We ran GGA-PBEsol on tetragonal Au7Li (I4/mmm, tetragonal) and found that its lowest optical phonon frequency at Γ (imaginary shown as negative) is 52.04 cm⁻¹.

When tetragonal C5H12O4 (I-4, tetragonal) (P = 2 GPa) is calculated with HSE06+BSE, the Eb (lowest direct exciton) is 1.261 eV, the spectral position of the lowest-energy bright exciton is 5.788 eV and the index of refraction n at a wavelength of 589 nm accounting for electron-hole attraction is 1.661.

When hexagonal MoSe6W2 (P-6m2, hexagonal) is calculated with sX-LDA, the theoretical min. direct gap is 1.605 eV.

We ran r²SCAN on monoclinic CrGe6NbTa4 (P2/m, monoclinic) and found that its enthalpy of formation is 0.06 eV/atom.

We ran GGA-PBEsol on rhombohedral CsIO3 (R3m, rhombohedral) (-2.4% (0001) biaxial strain, out-of-plane dimension fixed) and found that its E_strained − E_unstrained is 5.622 meV/atom and its ⟨σ∥⟩ (tension positive) is -1.863 GPa.

We ran MACE-MPA-0 (machine-learned potential) on orthorhombic AgAu3Cr2Pt2 (Fmmm, orthorhombic) and found that its G_VRH is 47.81 GPa, its modulus of elasticity (Hill average) is 129.9 GPa, its Voigt-Reuss-Hill Poisson ratio ν_VRH is 0.358, its polycrystalline longitudinal sound velocity is 3.813 km s⁻¹, its polycrystalline transverse sound velocity is 1.793 km s⁻¹ and its θD^el is 235.3 K.

When MnFe11Pt2Pd2 (Amm2) is calculated with GGA-PBEsol, the unit cell dimension a is 3.810 Å, the unit cell dimension b is 14.91 Å, the c-axis length is 7.030 Å, the density ρ is 10.58 g/cm^3, the ⟨dNN⟩ is 2.534 Å and the minimum first-shell distance around Pd is 2.555 Å.

We ran HSE06+D3(BJ) on RuO4 (C2/c) and found that its theoretical min. direct gap is 3.571 eV.

We ran GGA-PBEsol on tetragonal As2CLi2 (I4/mmm, tetragonal) and found that its volume per atom is 26.3 Å3/atom.

When tetragonal Ce2CoRuSi2 (P-4m2, tetragonal) is calculated with MACE-MPA-0 (machine-learned potential), the volume per atom is 19.1 Å3/atom.

When monoclinic AgAuCl4 (C2/m, monoclinic) is calculated with rev-vdW-DF2, the enthalpy of formation is -0.45 eV/atom.

When tetragonal ClHoO4Sb2 (P4/mmm, tetragonal) is calculated with r²SCAN, the hole effective mass mh* harmonically averaged over directions is 0.842 m0 and the maximum local spin moment is 3.886 μ_B.